Computed values

At the HSE06 level, CaCu3HfTc3O12 (R-3) shows a formation energy from the elements of -1.8 eV per atom.